Computed values

Q: What does RPA@r²SCAN give for NaLiBaSnO4 (I-4, No. 82)?
A: The excess enthalpy over a mechanical mixture of I-42m Li2BaSnO4 and I-42m Na2BaSnO4 is -16.61 meV atom⁻¹.